Computed values

the (110) Pd2AuBi surface (Fm-3m) (Pd2AuBi termination above Pd2AuBi) was studied in r2SCAN meta-GGA, where its tensile surface stress averaged over directions equals 2.2 N/m.

the (110) Rh2GeSb surface (Pmc2_1) (GeSb termination above Rh) was studied in r2SCAN meta-GGA, where its tensile surface stress averaged over directions equals 0.0 N/m.